First-principles data

Crystal & Case & Method & Remark & Result \\
\hline
OH-terminated α-cristobalite SiO2(101) with 4.9 single Si-OH groups per nm² & band of the O-H stretch of OH bonded to Si (one mode per cell) at the reacting site before the step O-SiMe3* + Al2Me6 → O-Al2Me5* + SiMe4 (earlier: SiMe3(NMe2) binds at O-H and loses NMe2 as HNMe2), in-plane cell area of 1.6 nm² & GGA-PBEsol & not checked against measurements; rough, from few k-points & in-plane infrared intensity I_x + I_y per cell 330 km/mol \\
Si0.5Ge0.5(100), with OH on each dimer's Si and H on its Ge, on alternate sides of the row & band of the symmetric Hf-N stretch of N bonded to two C and Hf (mixed with the rock of CH3 bonded to N; symmetric N-C stretch of CH3 bonded to N; one mode per cell) at the reacting site after the step O-H* + Hf(NMe2)4 → O-Hf(NMe2)3* + HNMe2, in-plane cell area of 1.2 nm² & rev-vdW-DF2 & not checked against measurements; one random arrangement of the alloy; the product may have lower forms & per-cell infrared absorption intensity for light polarized normal to the surface 6.1 km/mol \\
clean Si(001)-2×1 & band of the Ge-B stretch of BH2 bonded to two Ge (the higher in wavenumber of 2 such; one mode per cell) at the reacting site after the step BH3(g) → BH2* + H* (at the two atoms of one dimer (bare Ge and bare Ge)), 2.4 nm² cell & r2SCAN+rVV10 & not checked against measurements; the product may have lower forms & per-cell infrared absorption intensity for light polarized normal to the surface 0.1 km/mol \\
OH-terminated α-Al2O3(0001) with 15.3 bridging OH nm⁻² & band of the antisymmetric Al-O stretch of O bonded to two Al and Hf (mixed with the skeletal bend at Al bonded to six O; antisymmetric Al-O stretch of OH bonded to two Al; one mode per cell) at the reacting site after the step O-H* + Hf(OMe)4 → O-Hf(OMe)3* + MeOH, in-plane cell area of 1.4 nm² & rev-vdW-DF2 & not checked against measurements; the product may have lower forms; less sure, as it couples to atoms that were held & per-cell infrared absorption intensity for light polarized normal to the surface 50 km/mol \\
bare Mo(110) & band of the bend of CH bonded to two C and two Mo (mixed with the C-C stretch of CH bonded to two C and Mo; the highest in wavenumber of 7 such; one mode per cell) at the reacting site after the step RuCp2 → Ru(C5H5)* + C5H5*, 1.1 nm² cell & rev-vdW-DF2 & not checked against measurements; the product may have lower forms & per-cell infrared absorption intensity for light polarized normal to the surface 0.0 km/mol \\
β-Si3N4(0001) with 6.0 NH2 and 6.0 NH per nm² & band of the bend of CH bonded to two C and Ru (mixed with the wag of CH2 bonded to two C; the 3rd highest in wavenumber of 7 such; 2 modes per cell) at the reacting site after the step Ru(chd)(CO)3 → Ru(chd)(CO)2* + CO (chd = 1,3-cyclohexadiene), 1.5 nm² cell & r2SCAN+rVV10 & not checked against measurements; the product may have lower forms & per-cell infrared absorption intensity for light polarized normal to the surface 0.4 km/mol \\
bare Rh(111) & band of the antisymmetric N-C stretch of CH3 bonded to N (mixed with the rock of CH3 bonded to N; the higher in wavenumber of 2 such; one mode per cell) at the reacting site after the step SiMe3(NMe2) → SiMe3* + NMe2*, 1.0 nm² cell & r2SCAN+rVV10 & not checked against measurements; the product may have lower forms & per-cell infrared absorption intensity for light polarized normal to the surface 0.0 km/mol \\
InGaZnO4 (amorphous, surface OH: 6.9 nm⁻²) & band of the O-H stretch of OH bonded to Al and In (one mode per cell) at the reacting site after the step O-H* + O-AlCl2* → (O)2AlCl* + HCl (earlier: AlCl3 monomer binds at O-H and loses Cl as HCl), in-plane cell area of 1.2 nm² & GGA-PBEsol & not checked against measurements; one small patch, and a learned potential made the glass; other bonds also changed, which the equation doesn't show; the product may have lower forms; rough, from few k-points & in-plane infrared intensity I_x + I_y per cell 96 km/mol \\